Simulation summary

bixbyite Y<sub>2</sub>O<sub>3</sub>, O monovacancy, charge -1, spin 1/2, about C1 symmetry, nucleus: Y with 5 O at 2.23 to 2.33 Å, 3.55 Å from the atom with the most spin; HSE (remark: hardly checked against measurements for such a metal; the orbital term is left out, and may be large; the isotropic part lacks core polarization); principal ⁸⁹Y hyperfine value (smallest in size): 13.3 MHz; principal ⁸⁹Y hyperfine value (middle in size): 14.5 MHz; principal ⁸⁹Y hyperfine value (largest in size): 19.1 MHz